Task: estimate the r²SCAN result for a (110) slab of inverse Heusler Fe2CoGe.
Answer: WF 4.63 eV

Q: What does r²SCAN+rVV10 give for AlO(NO3) (space group Cmme)?
A: The formation energy is -1.44 eV/atom.

Q: What does r²SCAN give for trigonal Fe4GeSi (space group P3m1, trigonal)?
A: The volume is 11.8 Å³ per atom.

Q: What does r²SCAN give for Al2HfN3 (space group P63mc)?
A: The volume is 11.1 Å³ per atom.

Task: estimate the HSE result for tetragonal Mg2TeSe (space group I-42d, tetragonal).
Answer: computed band gap 3.27 eV

Task: estimate the r²SCAN result for a (016) slab of monoclinic CoSi (space group P2_1/c, monoclinic) (no spin).
Answer: WF 4.88 eV
Experimentally, CoSi (P213) has a work function of 4.87 eV (polycrystal).

Q: What does r²SCAN+rVV10 give for orthorhombic Y2GaP3 (space group Pnma, orthorhombic)?
A: The volume is 21.6 Å³ per atom.

Task: estimate the r²SCAN result for monoclinic CdZn4Te5 (space group P2_1, monoclinic).
Answer: modulus of rigidity 22 GPa and elastic modulus (E) 57 GPa

Task: estimate the r²SCAN result for monoclinic FeIn2Si (space group P2_1, monoclinic).
Answer: magnetization M 0.00 Bohr magnetons per atom

Task: estimate the r²SCAN result for VPdGe (space group I-4m2).
Answer: magnetization M 0.00 Bohr magnetons per atom

Q: What does PET-OMat, harmonic, on a structure that the potential relaxed and DFT didn't give for TiPtCu2 (space group P21/m)?
A: The MLIP-predicted lowest ω_opt(Γ) (< 0 if imaginary) is 58 cm-1, the highest Γ-point phonon frequency without LO-TO splitting (machine-learning potential) is 273 cm-1, the lowest vibrational wavenumber among modes that double the unit cell (machine-learned force field, negative when imaginary) is 33 cm-1, the largest imaginary phonon frequency from a machine-learning potential (given as negative, 0 if none) is 0 cm-1, the highest phonon wavenumber calculated with a machine-learning force field is 300 cm-1 and the first moment of the normalised phonon DOS from a machine-learned potential is 160 cm-1.

Task: estimate the r²SCAN result for hexagonal Mn3Pd (space group P6_3/mmc, hexagonal).
Answer: magnetization M 0.92 Bohr magnetons per atom